HfSi(001) (Pnma) contact on HfO2(10-1) (P21/c), lattice match 2 by r²SCAN+rVV10 with HSE06 band edges (remark: this method failed a lab check: a barrier's change between two metals on one substrate) => electron barrier 0.970 eV, hole barrier 4.70 eV
In0.3125Ga0.6875As0.5625Sb0.4375/AlAs on In0.25Al0.75As(001) by HSE06 with spin–orbit coupling => electron barrier from the first layer into the second 0.209 eV, hole barrier from the first layer into the second 1.15 eV, calculated first layer's gap 0.466 eV, calculated second layer's gap 1.82 eV
NiSb(10-11) (P63/mmc) contact on HfO2(111) (P21/c) by r²SCAN+rVV10 with HSE06 band edges (remark: this method failed a lab check: a barrier's change between two metals on one substrate) => electron barrier 1.84 eV, hole barrier 3.82 eV
Sr3Cd2Sb2F4 (I4/mmm) by hybrid DFT (HSE06) => calculated least direct gap 1.67 eV, calculated band gap with spin-orbit coupling 1.45 eV
P63/mmc NiAs(10-10) on P-4m2 InGaP2(100) [zincblende (110)] by r²SCAN+rVV10 => shortest distance across 2.32 Å, interface dipole 0.351 eV
MgHf2InB4 (Pmm2, #25) by DFT (r2SCAN) => density 8.75 g/cm³, cohesive energy 5.83 eV/atom, states at Fermi level 0.276 per eV per atom
film of RhF3(01-12) (R-3c) on TeO3(01-12) (R-3c) by r²SCAN+rVV10 with HSE06 band edges => valence offset (film less substrate) 1.37 eV, conduction offset (film less substrate) 1.43 eV
Si/Si1−xGex (x = 0.84375) heterojunction on Ge0.99Sn0.01(001) by HSE06 with spin–orbit coupling => electron barrier from the first layer into the second 0.804 eV, hole barrier from the first layer into the second -0.422 eV, calculated first layer's gap 0.442 eV, calculated second layer's gap 0.824 eV
film of NaBr(100) (Fm-3m) on BaHfN2(001) (P4/nmm), lattice match 2 by r²SCAN+rVV10 with HSE06 band edges => valence offset (film less substrate) -3.75 eV, conduction offset (film less substrate) -0.552 eV
Pt(100) (Fm-3m) contact on HfO2(001) (P42/nmc), lattice match 2 by r²SCAN+rVV10 with HSE06 band edges (remark: this method failed a lab check: a barrier's change between two metals on one substrate) => electron barrier 2.59 eV, hole barrier 3.71 eV; vs observed: Pt on HfO2: Schottky barrier for electrons 3.3 eV (film, from band gap minus valence band offset, XPS), Schottky barrier for holes 2.8 eV (film, valence band top relative to Pt Fermi level, XPS)
PbTixGe1−xO3 (x = 0.25)/NaSbO3 heterojunction on NaNbO3(001) by a dielectric-dependent hybrid with spin–orbit coupling (remark: this method failed a lab check: barrier for electrons) => electron barrier from the first layer into the second -0.991 eV
film of Pt(111) (Fm-3m) on Cu(110) (Fm-3m), lattice match 4 by r²SCAN+rVV10 => work of separation 4.10 J/m², shortest distance across 2.46 Å, contact potential 1.19 eV
film of CrO2(110) (P42/mnm) on Al(110) (Fm-3m), lattice match 3 by r²SCAN+rVV10 => work of separation 2.78 J/m², shortest distance across 1.72 Å, contact potential 1.86 eV
Sr2Cd2SbAsF2 (R3m, #160) by HSE06 with spin-orbit coupling where it matters, at 300 K => density-of-states mass of the holes in HSE06 0.68 mₑ
Ti2WIn (Fm-3m, #225) by DFT (r2SCAN) => bulk modulus 159 GPa
film of CaS(100) (Fm-3m) on SrZrO3(100) (Pm-3m), lattice match 3 by r²SCAN+rVV10 with HSE06 band edges => valence offset (film less substrate) 0.907 eV, conduction offset (film less substrate) -0.546 eV
film of Mo(110) (Im-3m) on ZrO2(100) (P42/nmc) by r²SCAN+rVV10 => shortest distance across 2.22 Å, interface dipole 1.94 eV
HfSSe on Mo0.25W0.75Te2 by r²SCAN+rVV10 (remark: unreliable, as it has next to no gap) => binding energy 15.8 meV/Å², spacing 3.67 Å, interface dipole 0.153 eV
film of Ge(111) (Fd-3m) on Rb2PtC2(11-20) (P-3m1) by r²SCAN+rVV10 => work of separation 1.03 J/m², shortest distance across 2.50 Å, interface dipole 2.60 eV
BeB12N2 (C2/c, #15) by r²SCAN+rVV10 => energy of formation -0.52 eV/atom
film of Ca4As2O(001) (I4/mmm) on AlSb(110) (F-43m) by r²SCAN+rVV10 => work of separation 0.486 J/m², shortest distance across 2.70 Å, interface dipole -1.58 eV
film of BaZnF4(010) (Cmc21) on Y3Al5O12(110) (Ia-3d) by r²SCAN+rVV10 => shortest distance across 1.77 Å
film of MgO(100) (Fm-3m) on SrS2(112) (I4/mcm) by r²SCAN+rVV10 with HSE06 band edges => valence offset (film less substrate) -2.41 eV, conduction offset (film less substrate) 1.91 eV
film of RbF(100) (Fm-3m) on PtP2(100) (Pa-3) by r²SCAN+rVV10 => work of separation 0.229 J/m², shortest distance across 3.34 Å, interface dipole -0.535 eV